Calculated properties

- gas-phase dissociative electron attachment e⁻ + PdCl2(PMe3) → PdCl(PMe3)⁻ + Cl: PBE0-D3(BJ)//ωB97X-D3(BJ) (remark: not checked against measurements) thermodynamic threshold energy at 0 K 1.15 eV
- InGaZnO$_{4}$ (amorphous, quench rate = 270 K/ps), O atom (bonded to 3 Ga; to 1 In and 2 Ga without the defect; 3.38 Å from the defect) at interstitial H (charge -1; as a hydroxyl; nearest metals Ga at 2.2 Å, Ga at 2.3 Å, Ga at 2.6 Å, Zn at 2.7 Å and Ga at 2.8 Å): HSE06 on r2SCAN geometries (remark: such values missed their lab check; a learned potential made the glass; metals trap two of the electrons, and in HSE06 such forms are almost never as stable as charge +1; includes a lasting rearrangement of the glass) ¹⁷O NMR quadrupolar coupling parameter C_Q 5.78 MHz
- gaseous GaHF2, name: difluorohydridogallium: ωB97M-V without VV10//ωB97X-D3(BJ) dipole moment μ 2.69 D
- amorphous In-Ga-Zn-O (In:Ga:Zn = 5:1:6), In atom (bonded to 5 O; 3.07 Å from the defect) at interstitial H (charge -1; as a hydroxyl; nearest metals Zn at 2.4 Å, In at 2.6 Å, In at 2.8 Å, In at 2.9 Å and In at 3.1 Å): LAK on r2SCAN geometries (remark: such values missed their lab check, which had only other elements; a learned potential made the glass; metals trap two of the electrons, and in HSE06 such forms are almost never as stable as charge +1; includes a lasting rearrangement of the glass; the sign means little, as η is near 1) C_Q(¹¹⁵In) -212 MHz